| Formula | Symmetry | Functional | Remark | ΔE_f [eV/atom] | measured |
|---|---|---|---|---|---|
| Hf3Zn3N | Fd-3m | r2SCAN+SOC | doubtful: it includes the strain energy of another functional's geometry | -0.79 | - |
| CoPd | R-3m | hybrid DFT (HSE06) | doubtful: it includes the strain energy of another functional's geometry | -0.09 | - |
| CuPdAu10 | C2/m | mBEEF | doubtful: it includes the strain energy of another functional's geometry | -0.05 | - |
| Sn3Ge4 | C2/m | hybrid DFT (HSE06) | doubtful: it includes the strain energy of another functional's geometry | 0.04 | - |
| Na2CdSiSe4 | I-42m | DFT (LDA) | doubtful: it includes the strain energy of another functional's geometry | -0.74 | - |
| SrAu2AgGe | Imm2 | AM05 | doubtful: it includes the strain energy of another functional's geometry | -0.41 | - |
| Sn2TiO4 | P42/mbc | DFT (r2SCAN) | - | -2.21 | - |
| Au2Al | Pnma | r2SCAN+SOC | doubtful: it includes the strain energy of another functional's geometry | -0.34 | Au2Al (γ): formation enthalpy -104.7 kJ/mol, or -0.3617 eV/atom |
| Sc5PtAu4 | P4/mmm | DFT (r2SCAN) | - | -0.96 | - |
| Bi4TeSe5 | Cm | r2SCAN+D3(BJ) | - | -0.39 | - |
| CuGaGe3 | P3121 | DFT-PBEsol | - | 0.10 | - |
| Co12Cu3Pd | P-6m2 | PET-OMat-S (machine-learned potential) | - | 0.05 | - |
| NbVAl2 | P4/mmm | MACE-MPA-0 (machine-learned potential) | - | -0.27 | - |
| ordered Mg0.25Hg0.5Zn0.25Te | R3m | DFT (r2SCAN) | - | -0.48 | - |
| Sc5GaN6 | P4/mmm | DFT (LDA) | - | -2.04 | - |
| Li2BaCd2SiGe | C2/m | DFT-PBEsol | - | -0.39 | - |